At the hybrid DFT (HSE06) level, tetragonal BaGa2Ge2 (I4/mmm, tetragonal) shows a computed band gap of 0.00 eV.